HSE06+SOC gives positive charge carriers (holes) in Cd1 Mg1 Te2 (P3m1) a highest power factor over relaxation time (300 K) of 7.8 ×10¹⁰ W/(m K² s), a highest power factor over relaxation time (600 K) of 20 ×10¹⁰ W/(m K² s) and a highest power factor over relaxation time (900 K) of 34 ×10¹⁰ W/(m K² s). r²SCAN predicts that reznitskyite (CaMgVO4F) has a rms displacement along one axis at 298 K (Ca) of 0.121 Å, a rms displacement along one axis at 298 K (Mg) of 0.082 Å, a rms displacement along one axis at 298 K (V) of 0.071 Å, a rms displacement along one axis at 298 K (O) of 0.099 Å and a rms displacement along one axis at 298 K (F) of 0.096 Å. r2SCAN+rVV10 and r2SCAN predicts that Ag3 Ga1 In2 Se6 (C2) has an elastic constant (C46) of 0.1 GPa. HSE06+SOC gives positive charge carriers (holes) in Be1 Mg1 S2 (I-42d) a Seebeck coefficient at 300 K (doping 1e+18 per cm³) of 582 μV/K, a Seebeck coefficient at 300 K (doping 1e+19 per cm³) of 388 μV/K, a Seebeck coefficient at 300 K (doping 1e+20 per cm³) of 216 μV/K and a Seebeck coefficient at 300 K (doping 1e+21 per cm³) of 90 μV/K.